Calculated properties

| Crystal | Space group | Method | Result |
|---|---|---|---|
| monoclinic La6SbAs2S3 | C2/m, no. 12 | r²SCAN+rVV10 | centroid of the occupied S 3p PDOS (EF = 0) -4.47 eV |
| monoclinic La4Sb3Te | P2/c, no. 13 | r²SCAN+rVV10 | centroid of the occupied Sb 5p PDOS (EF = 0) -2.27 eV; 5s orbital population per Te atom (occupied states) 1.6; centroid of the occupied Te 5s PDOS (EF = 0) -11.94 eV; 5p orbital population per Te atom (occupied states) 4.5; centroid of the occupied Te 5p PDOS (EF = 0) -3.69 eV |
| monoclinic La6SiP2S3 | C2/m, no. 12 | r²SCAN+rVV10 | centroid of the occupied P 3p PDOS (EF = 0) -2.47 eV; 3p orbital population per S atom (occupied states) 4.6; centroid of the occupied S 3p PDOS (EF = 0) -4.23 eV |
| BaIn2Sb | P4mm | r²SCAN+rVV10 | centroid of the occupied Sb 5s PDOS (EF = 0) -9.21 eV; 5p orbital population per Sb atom (occupied states) 4.0; centroid of the occupied Sb 5p PDOS (EF = 0) -2.50 eV |
| monoclinic GaBaAs | C2/m, no. 12 | r²SCAN+rVV10 | centroid of the occupied As 4s PDOS (EF = 0) -11.01 eV; 4p orbital population per As atom (occupied states) 4.2; centroid of the occupied As 4p PDOS (EF = 0) -2.90 eV |
| Zr2TlC | P63/mmc | r2SCAN meta-GGA | centroid of the occupied C 2p PDOS (EF = 0) -3.23 eV |
| orthorhombic La4SbSe2S | Imma, no. 74 | r²SCAN+rVV10 | centroid of the occupied Sb 5p PDOS (EF = 0) -2.51 eV; 4p orbital population per Se atom (occupied states) 4.5; centroid of the occupied Se 4p PDOS (EF = 0) -4.33 eV; 3p orbital population per S atom (occupied states) 4.6; centroid of the occupied S 3p PDOS (EF = 0) -4.55 eV |
| rhombohedral ZrBiS2 | R-3m, no. 166 | r2SCAN meta-GGA | centroid of the occupied S 3p PDOS (EF = 0) -4.10 eV |
| monoclinic Bi2Y6SbSe3 | C2/m, no. 12 | r²SCAN+rVV10 | centroid of the occupied Sb 5s PDOS (EF = 0) -9.93 eV; 5p orbital population per Sb atom (occupied states) 3.9; centroid of the occupied Sb 5p PDOS (EF = 0) -2.99 eV; 4p orbital population per Se atom (occupied states) 4.6; centroid of the occupied Se 4p PDOS (EF = 0) -5.11 eV |
| monoclinic PaSc2Tl3S6 | C2/m, no. 12 | r²SCAN+rVV10 | centroid of the occupied Pa 5f PDOS (EF = 0) -1.58 eV; 3p orbital population per S atom (occupied states) 4.6; centroid of the occupied S 3p PDOS (EF = 0) -4.04 eV |
| orthorhombic Ni4La3As4 | Immm, no. 71 | r2SCAN meta-GGA | centroid of the occupied As 4s PDOS (EF = 0) -11.53 eV; 4p orbital population per As atom (occupied states) 3.7; centroid of the occupied As 4p PDOS (EF = 0) -3.82 eV |
| La2NiTiS5 | Cmc21 | r2SCAN meta-GGA | centroid of the occupied Ti 3d PDOS (EF = 0) -2.83 eV; 3p orbital population per S atom (occupied states) 4.6; centroid of the occupied S 3p PDOS (EF = 0) -3.81 eV |
| monoclinic Ce3KS6 | P2_1/m, no. 11 | r²SCAN+rVV10 | centroid of the occupied S 3p PDOS (EF = 0) -2.44 eV |
| rhombohedral Ce3CaK4S8 | R-3m, no. 166 | r²SCAN+rVV10 | centroid of the occupied S 3p PDOS (EF = 0) -2.48 eV |
| monoclinic CrTeSe4 | C2/m, no. 12 | r²SCAN+rVV10 | centroid of the occupied Se 4p PDOS (EF = 0) -2.82 eV |
| monoclinic Ta4Hf2C3As3 | C2/c, no. 15 | r2SCAN meta-GGA | centroid of the occupied As 4s PDOS (EF = 0) -12.01 eV; 4p orbital population per As atom (occupied states) 3.7; centroid of the occupied As 4p PDOS (EF = 0) -4.02 eV |
| tetragonal Ce2AsTe3 | P-4m2, no. 115 | r²SCAN+rVV10 | centroid of the occupied As 4p PDOS (EF = 0) -2.66 eV; 5s orbital population per Te atom (occupied states) 1.7; centroid of the occupied Te 5s PDOS (EF = 0) -11.16 eV; 5p orbital population per Te atom (occupied states) 4.3; centroid of the occupied Te 5p PDOS (EF = 0) -2.83 eV |
| monoclinic CoFeY2Ge2C | Cm, no. 8 | r2SCAN meta-GGA | centroid of the occupied Ge 4s PDOS (EF = 0) -9.18 eV; 4p orbital population per Ge atom (occupied states) 3.1; centroid of the occupied Ge 4p PDOS (EF = 0) -3.19 eV; 2p orbital population per C atom (occupied states) 3.3; centroid of the occupied C 2p PDOS (EF = 0) -4.02 eV |
| hexagonal Ga5Ba5As | P-6m2, no. 187 | r2SCAN meta-GGA | centroid of the occupied As 4s PDOS (EF = 0) -10.18 eV; 4p orbital population per As atom (occupied states) 4.8; centroid of the occupied As 4p PDOS (EF = 0) -2.23 eV |
| trigonal TiInTe2 | P-3m1, no. 164 | r²SCAN+rVV10 | centroid of the occupied Te 5s PDOS (EF = 0) -11.62 eV; 5p orbital population per Te atom (occupied states) 4.4; centroid of the occupied Te 5p PDOS (EF = 0) -3.23 eV |
| LaAuBi2 | I4/mmm | r²SCAN+rVV10 | centroid of the occupied Bi 6s PDOS (EF = 0) -10.97 eV; 6p orbital population per Bi atom (occupied states) 3.3; centroid of the occupied Bi 6p PDOS (EF = 0) -2.59 eV |
| La6Sb3As2P | C2/m | r²SCAN+rVV10 | centroid of the occupied P 3p PDOS (EF = 0) -1.90 eV |
| CaAgSn2Se4 | P2/m | r²SCAN+rVV10 | centroid of the occupied Se 4p PDOS (EF = 0) -3.01 eV |
| orthorhombic SnInZnSe4 | Imma, no. 74 | r²SCAN+rVV10 | centroid of the occupied Sn 5s PDOS (EF = 0) -6.78 eV; 5p orbital population per Sn atom (occupied states) 1.9; 4p orbital population per Se atom (occupied states) 4.7; centroid of the occupied Se 4p PDOS (EF = 0) -3.50 eV |
| monoclinic La4Sb2PS | P2/m, no. 10 | r²SCAN+rVV10 | centroid of the occupied Sb 5p PDOS (EF = 0) -2.08 eV; 3p orbital population per P atom (occupied states) 3.8; centroid of the occupied P 3p PDOS (EF = 0) -2.55 eV; 3p orbital population per S atom (occupied states) 4.6; centroid of the occupied S 3p PDOS (EF = 0) -4.32 eV |
| rhombohedral Y8AsP4S3 | R-3m, no. 166 | r2SCAN meta-GGA | centroid of the occupied P 3p PDOS (EF = 0) -3.28 eV; 3p orbital population per S atom (occupied states) 4.7; centroid of the occupied S 3p PDOS (EF = 0) -5.04 eV |
| Tl2AgCuBr5 | Cmc21 | r²SCAN+U+rVV10 | centroid of the occupied Cu 3d PDOS (EF = 0) -2.05 eV; 4p orbital population per Br atom (occupied states) 5.4; centroid of the occupied Br 4p PDOS (EF = 0) -2.35 eV |
| rhombohedral PtY8Se3S4 | R-3m, no. 166 | r2SCAN meta-GGA | centroid of the occupied S 3p PDOS (EF = 0) -5.42 eV |
| rhombohedral In2Zr5C3 | R-3m, no. 166 | r2SCAN meta-GGA | centroid of the occupied C 2p PDOS (EF = 0) -3.06 eV |
| sulphotsumoite (Bi3Te2S) | - | r²SCAN+rVV10 | centroid of the occupied Te 5p PDOS (EF = 0) -3.14 eV; 3p orbital population per S atom (occupied states) 4.6; centroid of the occupied S 3p PDOS (EF = 0) -3.34 eV |
| rhombohedral InCs2SbI6 | R-3, no. 148 | r²SCAN+rVV10 | centroid of the occupied Sb 5s PDOS (EF = 0) -9.86 eV; 5p orbital population per Sb atom (occupied states) 2.6; 5p orbital population per I atom (occupied states) 5.4; centroid of the occupied I 5p PDOS (EF = 0) -3.44 eV |
| cubic PuSb | Fm-3m, no. 225 | r²SCAN+rVV10 | centroid of the occupied Sb 5p PDOS (EF = 0) -2.06 eV |